Calculated properties

formula & space group & case & method & remark & result \\
\hline
rutile germanium dioxide & P42/mnm, #136 & vacant oxygen site paired with gallium at the germanium position (Va_O–Ga_Ge), charge 0, spin 1/2, about Cs symmetry, nucleus: O with 2 Ge at 1.86 to 1.88 Å and 1 Ga at 1.89 Å, 1.86 Å from the atom with the most spin & r²SCAN on HSE06 geometries & this charge is never the stable one; in a test radical the isotropic part was over 25% off the all-electron value & isotropic hyperfine parameter a for ¹⁷O -127 MHz; ¹⁷O anisotropic hfi parameter (A∥ − a)/2 -11.5 MHz \\
S-doped AlAs (F-43m, 6.8×10²⁰ cm⁻³, 3.12% of As sites substituted) & - & periodically repeated neutral dopants, lattice constants fixed at the undoped r2SCAN values, no SOC & LAK on r²SCAN geometries & not checked against measurements & penetration of the Fermi level into the conduction band of the impurity-free host with as many electrons in a uniform positive background 0.300 eV \\
cubic yttrium oxide & - & silicon at the yttrium position paired with calcium at the yttrium position (Si_Y–Ca_Y), charge -1, spin 1/2, on the Y site with 6 O at a mean 2.28 Å and the Y site with 6 O at a mean 2.28 Å, about C1 symmetry, nucleus: Ca with 6 O at 2.27 to 2.71 Å, part of the defect, 6.62 Å from the atom with the most spin & DD-PBE0 on HSE06 geometries & this charge is never the stable one & ⁴³Ca nuclear quadrupole coupling constant 3.96 MHz; integrated spin magnetization in the atom's Voronoi volume 0.000 electrons \\
m-hafnium oxide & - & lithium interstitial defect paired with lanthanum at the hafnium position (Li_i–La_Hf), minimum-energy configuration at every charge state & r2SCAN & the supercell may bias an open shell's anisotropy; not checked against measurements & slope of defect formation energy vs. (001) biaxial tensile strain, charge state +2, Fermi level at VBM -259 meV/%; first derivative of the defect formation energy with respect to tensile strain, [100] uniaxial stress, q = +2, Fermi level pinned at the top of the valence band -13 meV/% \\
amorphous In-Ga-Zn oxide (In:Ga:Zn = 1:3:2) & - & O atom (neighbours Ga at 1.87 Å (which has 4 O), Zn at 1.88 Å (3 O), In at 2.07 Å (5 O); 3.83 Å from the defect) at an O vacancy (charge 0; the missing O was bonded to 2 In, 1 Ga and 1 Zn; nearest metals In at 1.8 Å, Zn at 1.9 Å, In at 2.3 Å, Zn at 3.2 Å and Ga at 3.2 Å) & LAK on r²SCAN geometries & such values missed their lab check; a learned potential made the glass; includes a lasting rearrangement of the glass & oxygen-17 quadrupolar coupling C_Q 4.34 MHz; electric-field-gradient (EFG) asymmetry η 0.14 \\
reaction Si2Cl6* → SiCl2SiCl3* + Cl* on Si-terminated IrSi(011) (axes b < a < c) precovered with 7.6 Cl per nm² & - & simulation cell of 1.57 nm² in the surface plane & harmonic transition-state theory on RPBE//rev-vdW-DF2 & the layer rearranges into a higher form than its reference, and a lower one may exist; may be too fast, as any rise to the separated fragments isn't counted & log10 of the reactive sticking coefficient at 300 °C, neglecting site blocking by the layer -47.6 \\
TiC & Fm-3m & interstitial Ar, Ar takes a site of C and pushes that atom out, under 1 bar of Ar, if no compound forms & r²SCAN+rVV10 on rescaled r²SCAN geometries & not checked against measurements; the lowest interstitial has a host atom off its site, which may take a high barrier to reach & log10 of the equilibrium concentration of dissolved Ar in atoms per host atom at 100 °C -132.7; log10 of the equilibrium concentration of dissolved Ar in atoms per host atom at 400 °C -76.2; log10 of the equilibrium concentration of dissolved Ar in atoms per host atom at 800 °C -49.9 \\
clean (0001) surface of hexagonal La2O3 & - & S atom (in C2H5S; bonded to C, and to 3 La of the surface) of reacted EtSH (split into C2H5S (on La) and H (on O)), adsorbed at an areal density of 0.83/nm² & HSE06 ΔSCF on r²SCAN+rVV10 geometries & not checked against measurements; other products may be lower; a little less sure, as it converged slowly & S 2p3/2 CLS (ref. S bonded to H and C in EtSH gas) -3.39 eV \\